DFT results

LDA on r2SCAN+rVV10 geometries gives an isolated slab with 6 metal-atom layers built from bulk P21/c ZrO$_{2}$ in the (001) orientation (2 × 1 lateral supercell, no passivation, Zn_Zr ×1 and V_O ×1 per 54 Å² cell, dopants in the mid-slab layers) (remark: not checked against measurements; the doped film is only metastable) a solution energy (taking up wurtzite ZnO and giving off monoclinic ZrO2) of 1.588 eV per Zn and a magnitude of the change on doping in the vacuum-level step of 0.20 eV.